DFT results

Formula	Symmetry	System	Method	Cubic forces at classical thermal displacements percent of harmonic	Four phonon percent of heat carrying phonons scattering	Tunnelling percent of conductivity
Sr$_{3}$CaS$_{4}$	Cmmm	evaluated at temperature T = 600 K	r²SCAN+rVV10	24	13	5